Computed values

At the HSE06 on r2SCAN geometries level, an O atom (bonded to 2 Ga and 1 Zn; to 1 In, 1 Ga and 1 Zn without the defect; 2.12 Å from the defect) at an O vacancy holding one H (charge -1; as H on metal; the missing O was bonded to 1 In, 2 Ga and 1 Zn; nearest metals Zn at 1.9 Å, Ga at 1.9 Å, In at 2.5 Å, Ga at 2.9 Å and Ga at 3.1 Å) in InGaZnO₄ in the amorphous state (remark: such values missed their lab check; a learned potential made the glass; it may ionize in a larger cell; metals trap two of the electrons, and in HSE06 such forms are almost never as stable as charge +1; includes a lasting rearrangement of the glass) shows a nuclear quadrupole coupling constant C_Q of ¹⁷O of 5.04 MHz.